First-principles data

formula, system, functional, mean Bader charge on the bonded F neighbors before the kick [e], mean Bader charge on the bonded Mg neighbors before the kick [e], mean Bader charge on the bonded O neighbors before the kick [e]
"initially bare MgO(100), then modified (O replaced by 2 F: 0.7 per nm²)", "recoil ejection of MgF from the surface, kick along the outward normal to the group MgF as a whole with ligands that it shared with its neighbours, which has 4 Mg-O, 1 Mg-F and 1 F-Mg bonds to the surface and whose Mg lies 1.41 Å below the highest atom, 1.41 nm² cell at 0 K", r²SCAN, -0.92, 1.70, -1.66